Calculations on Al$_{Ga}$-Li$_{Ga}$ in hexagonal GaN (charge -1, spin 1/2, about C1 symmetry, nucleus: Ga with 4 N at 1.93 to 1.96 Å, 1.94 Å from the atom with the most spin, the lower in isotropic coupling's size of 2 such) with DD-PBE0 on HSE06 geometries (remark: the isotropic part lacks core polarization) yield an A$_{iso}$(⁶⁹Ga) of -88.4 MHz and a Ga-69 dipolar hyperfine constant A$_{dip}$ (A∥ = A$_{iso}$ + 2A_dip) of 0.58 MHz. Calculations on Zn$_{Ga}$-Zr$_{Ga}$ in beta-Ga$_{2}$O$_{3}$ (No. 12) (charge +1, spin 1/2, on the Ga site with 4 O at a mean 1.84 Å and the Ga site with 6 O at a mean 2.00 Å, about C1 symmetry, nucleus: Ga with 4 O at 1.83 to 1.88 Å, 3.25 Å from the atom with the most spin) with HSE06 (remark: the isotropic part lacks core polarization) yield an A$_{iso}$(⁶⁹Ga) of -29.1 MHz and a Ga-69 dipolar hyperfine constant A$_{dip}$ (A∥ = A$_{iso}$ + 2A_dip) of 0.50 MHz.